Computed values

VPtB3 (space group Cmcm, No. 63) | PBEsol | magnetization M 0.00 μB/atom
NaScZr2N4 (space group R-3m, No. 166) | PBEsol | atomic volume 12.3 Å3/atom
Ti9Pt7N2 (space group Pm-3m), (100) surface | r²SCAN | surface energy per unit area 1.96 J/m2
TiV2N3 (space group P-3m1) | r²SCAN | bulk modulus 273 GPa
AgBiS2 (space group Fd-3m, No. 227) | r²SCAN | ε∞ (r2SCAN) 14.72
Sr3La3Sc3Ge2SiO18 (space group P3), interstitial H | r²SCAN | binding energy for single-H insertion -3.12 eV | partial atomic volume of a single added H atom 4.2 Å3 | Δμ_tot of the cell upon incorporation of a single H atom 1 μB
MgCdGe2N4 (space group P21) | HSE06+D3 | heat of formation -0.41 eV per atom
OsSbS (space group P21/c, No. 14) | r²SCAN+rVV10 | ρ 10.30 g/cc | ΔE vs. competing phases -51 meV atom⁻¹ | atomization energy per atom 5.17 eV per atom [experiment: density = 10.35 g/cm³ (arsenopyrite type, 298 K, X-ray density)]
UCr4C4 (space group I4/m, No. 87) | PBEsol | shear modulus G 135 GPa | Young's modulus 342 GPa
Mn3Ta7O20 (space group Cmmm, No. 65) | r²SCAN | shear modulus G 89 GPa | Young's modulus 234 GPa
Co3Ir (space group Amm2) | r²SCAN | heat of formation 0.03 eV per atom
rhombohedral CaC6 | r²SCAN+rVV10 | ρ 2.59 g/cc | ΔE vs. competing phases 31 meV atom⁻¹ | atomization energy per atom 7.00 eV per atom | Fermi-level density of states 0.20 per eV per atom